First-principles data

formula & symmetry & system & functional & result \\
\hline
rhombohedral In$_{7}$As$_{2}$Bi$_{5}$ & R3m & - & LDA & average DOS within approximately ±0.4 eV of the Fermi level 0.141 states/eV per atom \\
MnPt4 & I4/m & - & PBEsol+SOC & average DOS within approximately ±0.4 eV of the Fermi level 1.122 states/eV per atom; maximum local spin moment 3.690 Bohr magnetons; largest absolute orbital contribution to an atom's magnetic moment 0.041 Bohr magnetons \\
monoclinic Sc$_{6}$SiGe$_{2}$Se$_{3}$ & C2/m & - & SG4 & average DOS within approximately ±0.4 eV of the Fermi level 0.302 states/eV per atom; ΔE$_{mix}$ vs. R$\bar{3}$m Sc$_{2}$GeSe and R$\bar{3}$m Sc$_{2}$SiSe -0.036 meV atom⁻¹ \\
monoclinic GaAlBSb$_{3}$ & Cm & - & BLYP & average DOS within approximately ±0.4 eV of the Fermi level 0.058 states/eV per atom \\
Sc7Ti & P-6m2 & - & GGA-PBEsol & average DOS within approximately ±0.4 eV of the Fermi level 1.646 states/eV per atom; VRH shear modulus G 36.02 GPa; E$_{VRH}$ 90.63 GPa; highest phonon frequency at q = 0 for the cell used in the calculation 242.5 cm⁻¹; ΔE$_{mix}$ vs. P63/mmc Ti and P63/mmc Sc 42.40 meV atom⁻¹; Voigt-Reuss-Hill Poisson ratio ν$_{VRH}$ 0.258 \\
monoclinic NbMoNi$_{4}$Si$_{6}$ & Pm & - & LDA & average DOS within approximately ±0.4 eV of the Fermi level 0.391 states/eV per atom \\
orthorhombic Hf$_{2}$ZrCN$_{2}$ & Fmmm & - & r²SCAN & average DOS within approximately ±0.4 eV of the Fermi level 0.222 states/eV per atom \\
orthorhombic W$_{2}$SiC & Imm2 & - & r²SCAN & average DOS within approximately ±0.4 eV of the Fermi level 0.263 states/eV per atom; highest phonon frequency at q = 0 for the cell used in the calculation 608.4 cm⁻¹; ΔE$_{mix}$ vs. P$\bar{6}$m2 WC and P$\bar{6}$m2 WSi 419.2 meV atom⁻¹ \\
rhombohedral rhodium(IV) oxide & R$\bar{3}$m & - & rVV10 & average DOS within approximately ±0.4 eV of the Fermi level 0.864 states/eV per atom; highest phonon frequency at q = 0 for the cell used in the calculation 504.9 cm⁻¹ \\
hexagonal BaMg$_{2}$Ag$_{3}$ & P6/mmm & - & GGA-PBEsol & average DOS within approximately ±0.4 eV of the Fermi level 0.491 states/eV per atom; highest phonon frequency at q = 0 for the cell used in the calculation 255.0 cm⁻¹ \\
triclinic Fe$_{8}$Ga$_{2}$AlZn & P$\bar{1}$ & - & HSEsol & average DOS within approximately ±0.4 eV of the Fermi level 0.297 states/eV per atom; spin polarization ratio near the Fermi energy -20.08 %; maximum local spin moment 2.838 Bohr magnetons; ΔE$_{mix}$ vs. C2/m Fe$_{4}$GaAl and C2/m Fe$_{4}$GaZn -3.892 meV atom⁻¹ \\
W2ZnO4 & Fd-3m & -2.25% biaxial strain in the (111) plane, other dimensions held & GGA-PBEsol & average DOS within approximately ±0.4 eV of the Fermi level 0.360 states/eV per atom; ⟨σ$_{∥}$⟩ (tension positive) -12.60 GPa \\